DFT results

## Sr3Ga2Si2 (Immm)
r2SCAN results
shear modulus: 36 GPa
Young's modulus: 86 GPa

## Rh2CeGeSi (I4mm, tetragonal)
r2SCAN results
density: 8.46 g/cm³
energy above competing phases: -4 meV/atom
cohesive energy: 5.71 eV/atom
states at Fermi level: 0.65 per eV per atom

## W7Al8NiO32 (C2, monoclinic)
r2SCAN+U results
calculated band gap: 1.88 eV

## AlFe8 (I4/mmm, tetragonal)
OFR2 results
density: 7.78 g/cm³
states at Fermi level: 0.88 per eV per atom

## chalcopyrite InAgTe2
G0W0 with spin-orbit coupling results
calculated band gap: 0.82 eV
experiment: band gap = 0.95 eV (300 K, thermal gap)

## Sc4PSe3 (Cmmm, orthorhombic)
r2SCAN results
density: 4.64 g/cm³
energy above competing phases: 7 meV/atom
cohesive energy: 5.23 eV/atom
states at Fermi level: 0.47 per eV per atom

## Ag2MgSiTe4 (I-4), (102) surface
band alignment in G0W0 (on r2SCAN's bands) results
remark: a learned potential puts a cut that couldn't be used 0.07 J/m² lower
ionisation energy by G0W0 at the most stable face: 6.27 eV
electron affinity by G0W0: 4.30 eV

## MnKAs (P4/nmm, tetragonal)
r2SCAN results
volume: 24.8 Å³ per atom

## BaCu3O4 (Cmmm), (121) surface
r2SCAN results
surface energy: 0.85 J/m²

## inverse Heusler GaCoFe2, dilute P solute
r2SCAN results
heat of solution of P: -0.66 eV
heat of solution of P at saturation: 0.25 eV
change of volume by one atom of P: -4.3 Å³

## Ca4DyO(BO3)3 (Cm), atoms: as cut
G₀W₀@r2SCAN results
remark: 4f levels left out
calculated band gap by G0W0: 7.43 eV

## IrW15B16 (C2, monoclinic)
r2SCAN results
density: 15.65 g/cm³
energy above competing phases: 58 meV/atom
cohesive energy: 7.37 eV/atom
states at Fermi level: 0.34 per eV per atom